| Compound | Symmetry | Case | Method | Result |
|---|---|---|---|---|
| TaAgGa<sub>2</sub> | P4/mmm, #123 | - | MS2 | volume 15.8 Å³ per atom |
| Li<sub>2</sub>MnZrSe<sub>4</sub> | P2/m, #10 | spins alternating (001) planes | GGA-PBEsol | magnetic moment 0.00 μB per atom |